First-principles data

Compound	Space group	experiment	Theory	Elastic tensor component C44 [GPa]	Poisson's ratio (Hill)	Speed of sound (longitudinal, polycrystalline) [km s⁻¹]	Polycrystalline transverse sound velocity [km s⁻¹]	Debye temperature from elastic constants [K]
thallium gallium telluride	I4/mcm	Debye temperature = 155 K (TlSe type)	r2SCAN meta-GGA	15.18	0.261	2.546	1.448	151.7